Simulation summary

GaBr₂I (P1̄, No. 2), at a pressure of 6 GPa by DFT (LDA) => volume 25.2 Å³/atom
CsRbMg₂Cl₆ (Fm3̄m, No. 225) by rev-vdW-DF2 (remark: doubtful) => hole mass (harmonic mean over directions) 1.316 m_e
Hf6CNO (P312), -4.5% uniaxial strain along [1-100] by MS-B86bl => calculated band gap 0.00 eV
Ca₂BN₂Br (R3̄m, No. 166) by DFT (LDA) => volume 17.4 Å³/atom
W2TaMo3 (P2/m) by hybrid DFT (HSE06) => density of states within about 0.2 eV of the Fermi level 0.296 states/eV per atom
HfTiO₄ (I4̄m2, No. 119) by r2SCAN+D3(BJ)-ATM (remark: without LO-TO splitting) => highest zone-center phonon 688 cm-1
TiMo₂Ru₃ (P4/mmm, No. 123), lattice fixed to that of TiTa₂Ru₃ by hybrid DFT (HSE06) => density of states within about 0.2 eV of the Fermi level 0.881 states/eV per atom
BaFeAsO₆ (P312, No. 149), lattice fixed to that of BaRuAsO₆ by evGW0@r2SCAN => calculated band gap 2.87 eV
ZrS₂ (R3̄m, No. 166), (0001) biaxial strain, ε = +1.5% by MACE-MPA-0+D3(BJ) (machine-learned potential) => energy relative to the unstrained cell 5.033 meV/atom, mean in-plane stress, positive in tension 2.269 GPa
In₅GaSe₆ (Cm, No. 8) by r2SCAN+D3(BJ) => volume 28.6 Å³/atom
HfFeGa₅ (P4/mmm, No. 123) by HSE12s => calculated band gap 0.00 eV
MoCo (P4/mmm), +2% biaxial strain in the (001) plane by DFT (LDA) => density of states within about 0.2 eV of the Fermi level 0.751 states/eV per atom, mean Fermi velocity 4.565 10⁵ m/s, energy relative to the unstrained cell 14.99 meV/atom, mean in-plane stress, positive in tension 9.495 GPa